{"formula": "Ca2Pt7ZnP3", "sg": "I-4m2", "xc": "r2SCAN", "calculated band-gap energy (incl. SOC) [eV]": 0.00}
{"formula": "Fe14NiIr", "sg": "Cmmm", "xc": "r2SCAN", "calculated band-gap energy (incl. SOC) [eV]": 0.00}
{"formula": "Hf6NiP2", "sg": "P-62m", "xc": "r2SCAN", "calculated band-gap energy (incl. SOC) [eV]": 0.00}
{"formula": "TiH2Te2", "sg": "C2/m", "xc": "HSE06", "calculated band-gap energy (incl. SOC) [eV]": 0.00}